With rev-vdW-DF2, we obtain for atomic I adsorbed on Ru(0001) precovered with 1.3 dmpd per nm² (1.59 nm² cell, dmpd: 2,4-dimethylpentadienyl) (remark: this method missed its lab check on clean surfaces; the clean surface's cell may differ in width) a change in adsorption energy from the clean surface (positive if weaker) of 0.06 eV.

With optB86b-vdW, we obtain for a CdI2-type ZnBr2 layer stacked antiparallel on ZrSe2 in the AbC BaC configuration (stacking sequence read from the bottom up, capital letters denote anions, lattice-matched by strain) (remark: not checked against measurements; sensitive to the choice of valence shells) an energy relative to AbC AcB stacking of 10.88 meV per unit cell and an interlayer spacing between the facing atomic planes of 3.211 Å.

Calculations on an orthorhombic (Pca2_1) Hf0.5Zr0.5O2(001) ferroelectric capacitor with W(110) electrodes at zero bias (8 cation planes thick, ordered alloy, bcc W strained to fit the film, abrupt single-domain model, polarization counted from cubic fluorite, with Ru in place of the metal of the electrode's first plane at its top interface, at the bottom electrode) with r2SCAN+rVV10 (remark: this method missed its lab check; an electrode reconstructed; includes any change in the interface's bonding) yield a change in the electron barrier on polarization switching (pointing away from the electrode minus toward it) of -0.42 eV and an effective screening length of -0.031 Å.

With r2SCAN+rVV10 on r2SCAN geometries, we obtain for the recoil ejection of HCl from the surface of reconstructed amorphous Al2O3 with OH, plus 7.2 HCl per nm² (HCl kicked as a whole along the outward surface normal, no covalent bonds to the surface, Cl outermost, 1.11 nm² cell, 0 K) (remark: not checked against measurements; a learned potential made the glass) a frozen-atom removal energy (to take neutral HCl far away with every atom frozen) of 0.47 eV.

Calculations on the etch step (*F)(*P)(*PF)2InF2 → the surface without it + InF3(g) (InF3 leaving; once the site has reacted with 3 F2) on pristine InP(110) surface (1.47 nm² supercell) with ωB97M-V//r2SCAN+rVV10 (remark: not checked against measurements; a lower path may exist; it's only for a move to another site; other bonds change too; the saddle may be that of another motion) yield an overall barrier (largest rise from any state to a later one, desorption included) of 2.49 eV.

Calculations on interstitial H near the interface of amorphous Al2O3 on SnO(001) (depth 0.0 Å in SnO from interface 1, O-bonded (1) at charge +1, Sn-bonded (1) at charge -1) with HSE06+D3(BJ) (remark: one site in one model; the H stays a proton, with its electrons on the stack's own atoms; this method missed its lab check) yield an isotropic Sn-119 hyperfine coupling of the atom with the most spin (charge state 0) of 587.8 MHz.

Calculations on O ingress at the Si-terminated (10-12) face of TaSi2 (9.8 oxygen adatoms per square nanometer (10 per cell), all left on the surface but the most weakly bound, which moves from its best surface site to its best buried site no deeper than 2.15 Å) with rev-vdW-DF2 + harmonic transition-state theory (remark: not checked against measurements; metastable, as a structure with one of the layer's atoms under the surface lies lower; a whole plane shifted sideways, so it may depend on the slab's size) yield a log10 of the rate constant in s⁻¹ (200 °C) of -10.8, a log10 of the rate constant in s⁻¹ (300 °C) of -6.7 and a log10 of the rate constant in s⁻¹ (400 °C) of -3.7.

Calculations on Sb replacing B (Sb_B) in ZrB2 (zirconium boride) in P6/mmm, hexagonal with PBEsol on r2SCAN geometries (remark: not checked against measurements; may not be converged with the cell's size) yield a solution energy (against bulk Sb and bulk B) of 7.35 eV.

Calculations on the vapor-phase conversion of Ni(CO)3 into Ni(NH2)2(CO)3 via N2H4 oxidative addition with ωB97X-V (remark: a species has a lower, rearranged form; a species is a high-lying triplet, not what would really form) yield a N-N distance (broken bond, in the product) of 2.93 Å, a N-N Mayer bond order (broken bond, in the product) of 0.00, a Ni-N distance (shorter new bond in the product) of 1.84 Å, a Ni-N Mayer bond order (shorter new bond in the product) of 0.99, a Ni-N distance (longer new bond in the product) of 2.02 Å and a Ni-N Mayer bond order (longer new bond in the product) of 0.78.

Calculations on AlN:Ca,Si (16.7 and 16.7 cat%, respectively), layered hexagonal structure with the layers fixed flat (-2% biaxial strain relative to the wurtzite phase's (0001) plane, one Al32Ca8Si8N48 SQS cell) with LDA (remark: not checked against measurements) yield a lattice constant a of 3.099 Å and a lattice constant c of 5.063 Å.

Calculations on the band of the symmetric Mo-Cl stretch of Cl bonded to Mo (mixed with the skeletal bend at Mo bonded to two Cl, N and two O; one mode per cell) at the reacting site after the step O-MoOCl3* + NH3 → O-MoOCl2(NH2)* + HCl (earlier: MoOCl4 binds at O-H and loses Cl as HCl) on (101)-oriented alpha-cristobalite SiO2 with 4.9 Q3 Si-OH surface sites per nm² (1.6 nm² surface cell) with PBEsol (remark: the product may have lower forms) yield a mean length of the stretching bonds of 2.381 Å.

With r2SCAN on HSE06 geometries, we obtain for a F–Sr defect pair (F_O–Sr_Zr) in monoclinic ZrO2 (charge 0, spin 1/2, on the O site with 3 Zr at a mean 2.09 Å, about C1 symmetry, nucleus: Zr with 7 O at 1.99 to 2.37 Å, 2.12 Å from the atom with the most spin) (remark: this charge is never the stable one; the isotropic part is numerically unsure by about 3 MHz; the isotropic part lacks core polarization; in a test radical the isotropic part was over 25% off the all-electron value) an isotropic ⁹¹Zr hyperfine coupling a of 11.6 MHz.

Calculations on the reaction CH3N(CH3)CH2CH2* → CH3N(CH3)CHCH2* + H* on Al-terminated Ni2Al3(10-11) with harmonic transition-state theory on r2SCAN+rVV10//rev-vdW-DF2 (remark: the same calculation in rev-vdW-DF2 missed its lab check on barriers; the barrier may be too low, as DFT didn't follow the whole path) yield a log10 of the forward rate constant in s⁻¹ (200 °C) of 0.6, a log10 of the forward rate constant in s⁻¹ (300 °C) of 3.0, a log10 of the forward rate constant in s⁻¹ (400 °C) of 4.8 and a log10 of the backward rate constant in s⁻¹ (300 °C, per site at unit coverages) of 1.3.

Calculations on the reaction Si-Si + HCl → Si-Cl + H-Si of one molecule with one Si-Si bond in silicon-rich hydrogenated amorphous silicon nitride (SiN:H) with 13% H (modelled as Si52N56H16) (at one 2.43 Å bond picked for a low transition state, with the attacked Si bonded to 1 H, 2 N and 1 Si, and the leaving Si to 3 N and 1 Si at angles of 91°, 98° and 145° to the bond) with transition-state theory on r2SCAN+rVV10 (remark: not checked against measurements; the glass is a bond-switching model; no tunnelling or back reaction) yield a log10 of the prefactor in s⁻¹ (including the zero-point term, 900 °C) of 12.9.

With HSE06, we obtain for Mg replacing Si (Mg_Si) in 3C-SiC in F-43m, cubic (3C polytype, charge 0, spin 1, about C3v symmetry, nucleus: C with 4 Si at 1.88 to 1.89 Å, 2.92 Å from the atom with the most spin, mean of 6 alike) a principal ¹³C hyperfine value (smallest in size) of 2.49 MHz, a principal ¹³C hyperfine value (middle in size) of 2.57 MHz, a principal ¹³C hyperfine value (largest in size) of 10.6 MHz and a core-polarization part of the isotropic ¹³C hyperfine coupling of -2.88 MHz.

With HSE06, we obtain for a Ca–Ti defect pair (Ca_Ga–Ti_Ga) in monoclinic Ga2O3 (charge +1, spin 1/2, on the Ga site with 6 O at a mean 2.00 Å and the Ga site with 6 O at a mean 2.00 Å, about C1 symmetry, nucleus: Ti with 6 O at 1.81 to 2.11 Å, part of the defect, 5.12 Å from the atom with the most spin) (remark: not checked against measurements) a quadrupole coupling eQVzz/h of ⁴⁷Ti of 12.9 MHz and a field-gradient asymmetry η of 0.39.

With HSE06 ΔSCF on r2SCAN+rVV10 geometries, we obtain for an N atom (bonded to 2 C, and to In of the surface) of intact adsorbed pyridine on bare bixbyite In2O3(111) (coverage 0.56 per nm²) a core-level N 1s binding energy (from the vacuum level of the adsorbate-free surface, calibrated to one measured line) of 405.24 eV.

Calculations on a Ga atom (bonded to 4 O at 1.80 to 1.91 Å; 4.6 Å from the defect's centre; 4.5 Å into the amorphous InGaZnO4 from the interface) at an O vacancy with added H (charge +3; 1.6 Å into the amorphous InGaZnO4 from the interface) in a stack of amorphous Al2O3 on amorphous InGaZnO4 with r2SCAN ΔSCF on HSE06 geometries (remark: atoms' shifts narrowly missed their lab check; one small model of the interface; includes a wider rearrangement of the stack; an unsure alignment; atoms move off their sites; the passivant doesn't stay bonded at the defect) yield a core-level Ga 2p binding-energy shift (relative to the same atom without the defect) of 0.71 eV.

With r2SCAN+rVV10//rev-vdW-DF2, we obtain for Co(CO)4 on the Co/Si-terminated (100) surface of CoSi at an initial Cl coverage of 6.8 atoms nm⁻² (supercell area of 1.17 nm²) (remark: the same calculation in rev-vdW-DF2 missed its lab check on clean surfaces; the surface itself rearranges; the layer rearranges into a higher form than its reference, and a lower one may exist; a pose with a barely broken bond is lower; an adsorbed state may be short-lived; it may split as it lands; the slab's lower magnetic state isn't used) an adsorption energy (negative if bound) of -1.57 eV.

Calculations on F on O's site next to Zr on La's site in hexagonal La2O3 in P-3m1 (charge +2, on the O site with 6 La at 2.73 Å, atom: Zr with 5 O at 2.04 to 2.17 Å, part of the defect) with r2SCAN ΔSCF (remark: such values missed their lab check, which had only other elements) yield a core-level Zr 3d binding-energy shift (relative to Zr on La's site at charge +1) of 0.02 eV, an initial-state part of the Zr 3d shift (relative to Zr on La's site at charge +1) of -0.07 eV and a final-state (screening) part of the Zr 3d shift (relative to Zr on La's site at charge +1) of 0.09 eV.

Calculations on gaseous AlC9H23N2O in the saturated vapor over solid Al2(C7H17N2O)2(Me)4 (C7H17N2O has SMILES CN(C)CC([O-])CN(C)C) (molecular crystal in P-1, 1 formula unit in the primitive cell, hypothetical structure modelled on the In analogue, disorder replaced by one ordered configuration) with r2SCAN+rVV10//rev-vdW-DF2 (remark: the same calculation in rev-vdW-DF2 missed its lab check on differences between like compounds; melting and decomposition are ignored) yield a mole fraction (at the temperature where the vapor pressure is 1 Torr) of 0.053.

With r2SCAN-D4/SMD//B3LYP-D4, we obtain for the Si–C cleavage reaction of SiF3-CH2Si(OH)3 (a cluster modeling SiC or SiCO) with HF in water (with 3 extra explicit water molecules and 1 M etchant, via an associative route) (remark: this method missed its lab check; the change with temperature is unreliable) a log10 of the Eyring rate per bond in s⁻¹ (80 °C, 1 mol/L of etchant) of -6.1.

With RPBE ΔSCF on r2SCAN+rVV10 geometries, we obtain for a C atom (bonded to 3 H and N; one of 3 alike) of intact adsorbed NMe3 on adsorbate-free cubic-phase TaN(100) with structural distortion (θ = 0.65 nm⁻²) (remark: not checked against measurements; the thin slab distorts; the surface is metastable, as it has a lower form; the slab is probably too thin, so it may be 0.4 eV off; the hole is probably overscreened in this small cell) a core-level C 1s binding-energy shift (relative to C bonded to 3 H and N in gaseous NMe3, after adding the adsorbate-free surface's work function) of -1.30 eV.

With optB88-vdW on rev-vdW-DF2 geometries, we obtain for an ordered monolayer of the sulfonic acid C8H18O3S (R-SO3H → RSO3* + ½ H2, R = octyl) on pristine Rh(111) (3.22 molecules per square nanometre, with 1 in the computational cell) (remark: not checked against measurements; noisy by about 0.05 eV) a work function of the uncoated surface of 5.46 eV.